WC gives ZrPbTeSe6 [Cm] (remark: doubtful: it includes the strain energy of another functional's geometry) a mixing energy relative to Pb2TeSe6 and Zr2TeSe6 in the C2/m structure of 65.17 meV atom⁻¹.
r2SCAN predicts that ordered Ba0.25Sr0.5Ca0.25Se [Cmmm] ((010)-plane biaxial strain: -1.5%) has a lattice parameter a of 8.763 Å, a b-axis length of 12.63 Å, a c-axis lattice parameter of 4.372 Å, a density of 4.587 g/cm3, a mean nearest-neighbor separation of 3.057 Å and a distance from strontium to the closest atom in its first coordination shell of 3.097 Å.
r2SCAN+rVV10 predicts that MnNiPtAl [F-43m] has an enthalpy of formation of -0.70 eV per atom.
rev-vdW-DF2 predicts that ordered ZnSnSe0.5Te1.5 [R3m] has a V/N of 27.3 Å³/atom.
rVV10 gives TaV2S6 [R-3] a net magnetic moment μ of 0.26 μ_B/atom.
r2SCAN gives SnGeSi4 [P3m1] (under an applied pressure of 4 GPa) (remark: without LO-TO splitting) a top zone-centre optical mode of 503 cm⁻¹.
r2SCAN gives MoNi2Al [P4/mmm] a lowest zone-centre optic mode frequency (negative when imaginary) of 160.4 cm⁻¹.
M06-SX gives AlB3P4 [Cm] ((010)-plane biaxial strain: +0.8%) a calculated smallest direct gap of 1.517 eV.
r2SCAN predicts that ordered SrHg2Al0.5In0.5Si [C2] has a lowest zone-centre optic mode frequency (negative when imaginary) of 26.17 cm⁻¹.
r2SCAN+D3(BJ) gives LaY5Cl6 [Cm] an enthalpy of formation of -1.75 eV per atom.
HSE06 predicts that TiNbCuAl3 [R3m] has an enthalpy of formation of -0.44 eV per atom.
r2SCAN gives Ti2GeO [R3m] (remark: without LO-TO splitting) a top zone-centre optical mode of 477 cm⁻¹.
HSE06+BSE predicts that TlAsF4 [C2] has a binding energy Eb of the lowest-energy direct exciton of 1.324 eV, a spectral position of the lowest-energy bright exciton of 4.492 eV and a refractive index at 589 nm including excitonic effects of 1.844.
CHGNet 0.3.0 (machine-learned potential) predicts that NbMo [Cmmm] has a V/N of 17.0 Å³/atom.
PBE0-1/3 gives CaTl2GeSe4 [I-42m] an elastic constant C11 of 40.43 GPa, an elastic constant C12 of 10.44 GPa, an elastic constant C13 of 15.75 GPa, an elastic constant C33 of 66.71 GPa and an elastic constant C44 of -2.86 GPa.
rVV10 gives PdSnS3 [C2/m] a bulk elastic modulus of 31 GPa.
PBEsol gives YRhC2 [Amm2] (remark: without LO-TO splitting) a top zone-centre optical mode of 1404 cm⁻¹.
LDA gives AgCuZnGeS4 [I-4] an enthalpy of formation of -0.50 eV per atom.
HSE06 predicts that ordered ZnS0.5Se0.25Te0.25 [I-42m] has a calculated E_gap of 2.36 eV.
PBEsol predicts that Al5P3Sb2 [R3m] (-4.5% biaxial strain in the (10-10) plane) has a strain energy per atom of 39.62 meV atom⁻¹ and an average in-plane stress (σxx + σyy)/2 (tensile > 0) of -5.854 GPa.
PBEsol predicts that strontium nitride fluoride [Fd-3m] has a speed of sound (longitudinal, polycrystalline) of 4.897 km/s, a transverse acoustic velocity vT in polycrystalline form of 2.846 km/s and a Debye temperature (elastic) of 355.9 K.
OFR2 gives TiRhAl2 [P4/mmm] an enthalpy of formation of -0.72 eV per atom.
optB88-vdW predicts that InAl3BN5 [R3m] has a calculated smallest direct gap of 1.292 eV.
r2SCAN-L predicts that Li2AgSn [Fm-3m] has a N(E) within ~0.2 eV of EF of 0.300 states/eV per atom and an avg. Fermi velocity vF of 10.16 10⁵ m/s.